the CdS(0001̄)–Sm interface was studied in r2SCAN with HSE06 band edges (remark: this method failed a lab check: a barrier's change between two contacts on one III–V crystal; this method failed a lab check: a barrier's change between two nitrides or other such compounds on Si or Ge; 4f levels left out), where its electron barrier equals -0.29 eV and its hole barrier equals 2.46 eV. AlAs0.6875P0.3125/Al0.9375Ga0.0625As on GaAs(001) was studied in HSE06 + SOC, where its electron barrier from the first layer into the second equals 0.183 eV, its hole barrier from the first layer into the second equals -0.144 eV, its computed first layer's gap equals 1.930 eV and its computed second layer's gap equals 1.968 eV. a Pd₂₀Te₇(101̄1) [R3̄] contact to CaNb₂O₄(010) [Pbcm] was studied in r2SCAN+rVV10 with HSE06 band edges (remark: this method failed a lab check: a barrier's change between two metals on one substrate), where its electron barrier equals 2.04 eV and its hole barrier equals 0.05 eV. Within r2SCAN+rVV10, Pd(001) on SrSnO3(001) (orthorhombic perovskite structure) is found to have a spacing of 1.61 Å. Within r2SCAN+rVV10, the TiC(001) (rock salt structure)/Ca(001) interface is found to have a work of separation of 1.47 J/m², a work of adhesion (at most twice the metal's surface energy) of 1.10 J/m², a contact angle of 0 degrees and a spacing of 2.41 Å. Within r2SCAN, the GaN(101̄0)–WIr interface is found to have an interface energy of 2.30 J/m². Within r2SCAN+rVV10, LiGa(111) [Fd3̄m]/CaUO₄(011̄2) [R3̄m] is found to have a shortest distance across of 1.83 Å and an interface dipole of -1.30 eV. InP(110) [F4̄3m]/AlInAs₂(100) [P4̄m2] [zincblende (110)], coincidence cell 3 was studied in r2SCAN+rVV10 (remark: this method missed its lab check), where its valence offset (film less substrate) equals -0.20 eV and its conduction offset (film less substrate) equals -0.28 eV. Within r2SCAN, 4H-SiC covered by amorphous Be₀.₈La₀.₂O₀.₆₇N₀.₂₉ (remark: a learned potential made the glass) is found to have an insulator density of 3.949 g/cm³ and an insulator's optical permittivity of 3.769. P63/mmc Pt2B(0001) on P-4m2 InGaSb2(100) [zincblende (110)] was studied in r2SCAN+rVV10 (remark: this method failed a lab check: work of separation), where its work of separation equals 2.22 J/m². Within r2SCAN+rVV10, LaAlO₃(110) [Pm3̄m]/Ta(110) [Im3̄m] (remark: this method missed its lab check) is found to have a static permittivity of the film along the normal of 29.6. Within a dielectric-dependent hybrid + SOC, the Sr₀.₅Ba₀.₅HfO₃/Pb₀.₅Ca₀.₅SnO₃ heterojunction, strained to PrScO₃ (001) is found to have a hole barrier from the first layer into the second of -1.139 eV, a computed first layer's gap of 6.011 eV and a computed second layer's gap of 3.302 eV. VRh₃(110) [Pm3̄m]/MgSc₂S₄(110) [Fd3̄m] was studied in r2SCAN+rVV10 (remark: this method failed a lab check: work of separation), where its work of separation equals 2.17 J/m². Lu(0001) [P6₃/mmc]/AgInTe₂(110) [I4̄2d] was studied in r2SCAN+rVV10 (remark: this method failed a lab check: work of separation), where its work of separation equals 2.09 J/m². Within r2SCAN+rVV10 with HSE06 band edges, SrTiO₃(110) [Pm3̄m]/CaO₂(001) [I4/mmm] is found to have a valence offset (film less substrate) of 0.03 eV and a conduction offset (film less substrate) of -1.74 eV. Within r2SCAN+rVV10 with HSE06 band edges, a TaNi₂(110) [I4/mmm] contact to RbYS₂(101̄4) [R3̄m] (remark: this method failed a lab check: a barrier's change between two metals on one substrate) is found to have an electron barrier of 0.68 eV and a hole barrier of 2.54 eV.